Calculated properties

Within LDA, InGaB3As5 (No. 8) (remark: doubtful: it includes the strain energy of another functional's geometry) is found to have an energy of mixing from InGa4As5 and InB4As5 in the Imm2 structure of 56.77 meV/atom.
InGa3BAs5 (Cm) was studied in LDA (remark: doubtful: it includes the strain energy of another functional's geometry), where its energy of mixing from InGa4As5 and InB4As5 in the Imm2 structure equals 44.73 meV/atom.